monoclinic In3AsSb2 (Cm), neutral arsenic-site vacancy, biaxially strained by +2.25% in the (001) plane, supercell of 30 atoms, pure-element chemical potentials by LDA (remark: doubtful: it includes the strain energy of another functional's geometry) => formation energy 2.5 eV
cubic intermetallic YPtCu4 (F-43m), neutral copper on the yttrium site, 24-atom supercell, referenced to the pure elements by LDA => formation energy 3.1 eV
trigonal GaAl5PAs5 (P3m1), neutral phosphorus on the aluminum site (site 2 of 5), 36-atom supercell, referenced to the pure elements by PBE => formation energy 1.5 eV
zircon-type BNbO4, neutral boron-site vacancy, 36-atom supercell, referenced to the pure elements by SevenNet-l3i5 (machine-learned potential) => formation energy 9.8 eV